With HSE06, we obtain for Rb2CoO3 (Cmme) an energy of formation of -1.29 eV/atom.

With r²SCAN, we obtain for Sc2FeRh4SiB2 (P4/mbm) (remark: the magnetic order is undecided) a net moment of 0.03 μB/atom.

With r2SCAN+rVV10, we obtain for Cs3AlCl6 (C2/m) an energy of formation of -2.14 eV/atom.

With PBE, we obtain for BiInS3 (Pnma) a density of 5.51 g/cm³, an energy above competing phases of -2 meV/atom and a cohesive energy of 3.27 eV/atom.

With PBE, we obtain for WMn3B4 (Cm) a volume of 8.9 Å³/atom.

With r2SCAN+rVV10, we obtain for KTaS5 (C2221) a net moment of 0.00 μB/atom.

With r²SCAN, we obtain for KNiP3O9 (R3) an energy of formation of -2.25 eV/atom.

With r2SCAN+U, we obtain for Ba4Co2Sc2O11 (Cm) an energy of formation of -2.71 eV/atom.

Calculations on LiLaRuH6 (F-43m) with PBE yield a volume of 10.3 Å³/atom.

With r2SCAN+rVV10, we obtain for cesium chromium triiodide (Pbcn) a volume of 38.8 Å³/atom.

Calculations on HgAl2Te4 (I-42m) with r2SCAN+rVV10 yield a net moment of 0.00 μB/atom.

With r²SCAN, we obtain for Rb3Fe4(PO4)4 (P1) an energy of formation of -2.15 eV/atom.

With r2SCAN+rVV10, we obtain for Tl5YS4 (R3m) a bulk modulus of 27 GPa.

Calculations on sodium gallate (I-42d) with r2SCAN+rVV10 yield a shear modulus of 31 GPa and a Young's modulus of 81 GPa.

Calculations on FeIr2Sb2 (P-6m2) with PBE yield a largest atomic moment of 1.70 μB, a magnetisation of 0.24 T, a size of the spin polarisation at Fermi level of 16 % and a lead of parallel spins over the best other order of 0.0 meV per magnetic atom.

Calculations on CaZrSi2O7 (C2) with HSE06 yield a net moment of 0.00 μB/atom.